{"formula": "LiCaAs", "sg": "Pnma", "xc": "r2SCAN+rVV10", "magnetic moment [μB per atom]": 0.0}
{"formula": "Ba8Ti6O19(O2)", "sg": "P4/nmm", "xc": "r2SCAN+U+rVV10", "magnetic moment [μB per atom]": 0.0}
{"formula": "Cs2Ge2Se5", "sg": "I-42m", "xc": "r2SCAN+rVV10", "magnetic moment [μB per atom]": 0.0}
{"formula": "aluminum titanate (Al2TiO5)", "sg": "Amm2", "xc": "r2SCAN meta-GGA", "magnetic moment [μB per atom]": 0.0}
{"formula": "La2ZrBe4", "sg": "R-3m", "xc": "r2SCAN+rVV10", "magnetic moment [μB per atom]": 0.0}
{"formula": "ordered Ba2PtHf0.5Ti0.5O6", "sg": "R-3m", "xc": "r2SCAN+rVV10", "magnetic moment [μB per atom]": 0.0}
{"formula": "Ru3Rh", "sg": "C2/m", "xc": "r2SCAN meta-GGA", "magnetic moment [μB per atom]": 0.0}
{"formula": "Nb2Au2Hg7Pb5S4", "sg": "Pm", "xc": "r2SCAN meta-GGA", "magnetic moment [μB per atom]": 0.0}
{"formula": "Mg2Si", "sg": "Fm-3m", "xc": "r2SCAN meta-GGA", "magnetic moment [μB per atom]": 0.0}
{"formula": "Sr5Bi2Te2", "sg": "R3", "xc": "r2SCANh", "magnetic moment [μB per atom]": 0.0}
{"formula": "SnSb2I2", "sg": "P-3m1", "xc": "r2SCAN+rVV10", "magnetic moment [μB per atom]": 0.0}
{"formula": "Mn2AlB", "sg": "P-6m2", "xc": "r2SCAN meta-GGA", "magnetic moment [μB per atom]": 0.0}
{"formula": "TlSe-type TlInS2", "sg": "I4/mcm", "xc": "r2SCAN meta-GGA", "magnetic moment [μB per atom]": 0.0}
{"formula": "Ga11AlO18", "sg": "Cm", "xc": "r2SCAN+rVV10", "magnetic moment [μB per atom]": 0.0}
{"formula": "NbRh3Ga2", "sg": "P4/nmm", "xc": "r2SCAN meta-GGA", "magnetic moment [μB per atom]": 0.0}
{"formula": "NaBi7Sc8(BO3)16", "sg": "R-3", "xc": "r2SCANh", "remark": "the magnetic order is undecided", "magnetic moment [μB per atom]": 0.0}